Calculated properties

Formula  Symmetry  Method  Remark  Mixing energy relative to Co2Pd3Mn4 and Co2Pt3Mn4 in the C2/m structure [meV/atom]
Co2Mn4Pd2Pt  C2/m  DFT-r2SCAN  doubtful: it includes the strain energy of another functional's geometry  -14.38